r2SCAN+rVV10 predicts that Cs2PtP2 in Cmcm has a me*[100] of 0.57 mₑ, an electron m* (∥ b) of 0.89 mₑ and an effective electron mass in the c direction of 0.90 mₑ.
r2SCAN+U gives BaFeOsO6 in P312 a me* (∥ ab) of 1.4 mₑ.
r2SCAN+rVV10 predicts that Cu2HgSiTe3Se in Cm has an electron m* (∥ b) of 0.12 mₑ, a me*[100] of 0.13 mₑ and an effective electron mass along c* of 0.30 mₑ.
r²SCAN predicts that KZn4(PO4)3 in Pccn has an effective electron mass in the c direction of 0.48 mₑ, a me*[100] of 0.50 mₑ and an electron m* (∥ b) of 0.52 mₑ.
r2SCAN+U gives ZrVO4 in I41/a a me* (∥ ab) of 1.4 mₑ and an effective electron mass in the c direction of 18 mₑ.
r²SCAN gives Na2LiP in P63/mmc a me* (∥ ab) of 0.25 mₑ and an effective electron mass in the c direction of 0.15 mₑ.
r2SCAN+rVV10 gives La2NiSiI2 in P3m1 a me* (∥ ab) of 3.7 mₑ and an effective electron mass in the c direction of 14 mₑ.
r2SCAN+rVV10 gives K5NaI6 in C2/m an electron mass 3° off the [101] direction of 0.33 mₑ and a conduction-band effective mass normal to that direction of 0.34 mₑ.
r2SCAN+U predicts that AgFeF4 in Cmcm has a me*[100] of 43 mₑ and an effective electron mass in the c direction of 48 mₑ.
r2SCAN+rVV10 gives C9H6BrNO2 in P21/c an effective electron mass in the c direction of 2.2 mₑ and an electron m* (∥ b) of 29 mₑ.
r²SCAN gives ZnSeO3 (zinc selenite) in Pnma an electron m* (∥ b) of 0.70 mₑ, a me*[100] of 0.80 mₑ and an effective electron mass in the c direction of 1.1 mₑ.
r2SCAN+rVV10 gives Rb2MnCr2Se6 in C2/m an electron m* (∥ b) of 0.82 mₑ, an effective mass of electrons at an angle of 6° to the crystallographic a axis of 0.97 mₑ and an electron effective mass at 6° from the normal to the ab plane of 1.6 mₑ.
r2SCAN+rVV10 gives Ca2GeTe3 in Immm an electron m* (∥ b) of 0.047 mₑ, a me*[100] of 1.7 mₑ and an effective electron mass in the c direction of 23 mₑ.
r²SCAN gives NaLi2BP2O8 in P-1 an electron effective mass at 21° from the c axis of 0.56 mₑ, an effective mass of electrons at an angle of 5° to the crystallographic a axis of 0.58 mₑ and a conduction-band effective mass 13° off the ac-plane normal of 0.60 mₑ.
r2SCAN+U predicts that Fe2O(SO4)2 in C2/m has an effective mass of electrons at an angle of 15° to the crystallographic a axis of 20 mₑ and an electron m* (∥ b) of 46 mₑ.
r²SCAN predicts that Ba2P2O7 (barium pyrophosphate) in P1 has an electron mass 16° off the [011] direction of 0.72 mₑ, an electron mass 13° off the [11−1] direction of 0.85 mₑ and an electron mass 27° off the [1−11] direction of 1.7 mₑ.
r2SCAN+U gives Sr5Fe4MoO15 in C2/m an electron m* (∥ b) of 0.64 mₑ, an effective mass of electrons at an angle of 19° to the crystallographic a axis of 0.66 mₑ and an electron effective mass at 19° from the normal to the ab plane of 1.4 mₑ.
r2SCAN+U gives Na4MgNi4O10 in P1 an electron effective mass m* along a direction tilted 23° from the reciprocal axis a* of 1.4 mₑ, an electron effective mass me* (17° off the b-axis) of 2.0 mₑ and an electron effective mass at 17° from the c axis of 3.7 mₑ.
r2SCAN+rVV10 gives AuZrF6 in P-1 an electron mass 10° off the [011] direction of 19 mₑ and an electron mass 16° off the [01−1] direction of 26 mₑ.
r2SCAN+rVV10 gives C20H22N4O6S2 in P-1 an electron effective mass me* (11° off the b-axis) of 6.5 mₑ and an electron effective mass m* along a direction tilted 13° from the reciprocal axis a* of 32 mₑ.
r²SCAN predicts that Ag2Cr2PS6 in C2/m has an electron m* (∥ b) of 4.6 mₑ, an electron mass 13° off the [101] direction of 7.5 mₑ and an electron mass 5° off the [10−1] direction of 9.9 mₑ.
r2SCAN+U gives Ba3Fe2Ge4O14 in C2 an effective electron mass in the c direction of 16 mₑ and an electron m* (∥ b) of 48 mₑ.
r2SCAN+rVV10 gives Ba3B2Se6 in C2/m an electron mass 2° off the [101] direction of 0.76 mₑ, an effective mass of electrons at an angle of 25° to the crystallographic a axis of 1.3 mₑ and an electron m* (∥ b) of 1.6 mₑ.
r²SCAN predicts that Nb2TeO8 in C2/m has an electron mass 2° off the [101] direction of 0.50 mₑ, an electron m* (∥ b) of 0.78 mₑ and an electron mass 23° off the [10−1] direction of 1.6 mₑ.